{"formula": "gaseous W(PF3)4", "case": "name: tetrakis(trifluorophosphine)tungsten", "xc": "ωB97M-V//ωB97X-D3(BJ)", "root-mean-square radius of the extra electron's orbital in the relaxed anion [Å]": 2.0}